Calculated properties

Compound  System  Functional  Remark  Result
CH2F2 on trimethylsilylated α-cristobalite SiO2(101) (2.4 OSiMe3 and 2.4 OH per nm²)  coverage 0.61 per nm², intact  r2SCAN+rVV10  one of several forms of this termination  adsorbate net charge from Bader analysis -0.02 e; VL shift upon adsorption 0.15 eV
CH3(ad) on Ir(111) precovered with the same species at an areal density of 7.8 nm⁻²  1.03 nm² cell  rev-vdW-DF2  -  q_ads (Bader) -0.14 e; work function change upon adsorption, ΔΦ -0.11 eV; harmonic ν_max of the adsorbate 3088 cm-1